Calculated properties

1. ScTaO4 (space group C2/m): AM05 E_f -3.26 eV atom⁻¹